Simulation summary

AuCu9Sn2 in P3m1, #156
functional: optB88-vdW
remark: doubtful
density of states within about 0.4 eV of the Fermi energy: 0.325 states/eV per atom

AuAg9In2 in Cmmm, #65, at a pressure of 6 GPa
functional: r2SCAN
density of states within about 0.4 eV of the Fermi energy: 0.271 states/eV per atom

GaSb2 in Pa-3, #205
functional: LDA
remark: doubtful
density of states within about 0.4 eV of the Fermi energy: 0.585 states/eV per atom

antiperovskite Mn3GaC in Pm-3m, spins ferromagnetic
functional: WC
density of states within about 0.4 eV of the Fermi energy: 0.839 states/eV per atom
spin polarization near EF: -31.30 %
largest atomic spin magnetic moment: 1.339 Bohr magnetons
observed: Mn3GaC (cubic perovskite type, Pm-3m): ordered moment 1.8 μB (for Mn, 4.2 K, antiferromagnetic state, neutron diffraction)

Nb7Co6 in R-3m, #166, (0001) plane strained biaxially by -2%
functional: PBEsol
density of states within about 0.4 eV of the Fermi energy: 1.070 states/eV per atom
strain energy Es: 14.96 meV atom⁻¹
average in-plane stress (tensile positive): -8.661 GPa

Ru3IrO8 in Cmmm
functional: PBEsol
density of states within about 0.4 eV of the Fermi energy: 0.557 states/eV per atom

Sn2Si4C3Ge3 in P3m1, -0.8% uniaxial strain along [1-100]
functional: rev-vdW-DF2
density of states within about 0.4 eV of the Fermi energy: 0.176 states/eV per atom
strain energy Es: 0.568 meV atom⁻¹
applied uniaxial stress (σ > 0 for tension): -1.249 GPa

HfZrVN3 in P3m1, #156
functional: PBEsol
remark: doubtful
density of states within about 0.4 eV of the Fermi energy: 0.531 states/eV per atom